{"formula": "Ga₂InAl₂P₃As₂", "sg": "Cm, No. 8", "case": "(010) surface, 8.0 Å thick layer", "xc": "r2SCAN meta-GGA", "remark": "doubtful: it includes the strain energy of another functional's geometry", "surface energy [J m-2]": 0.80}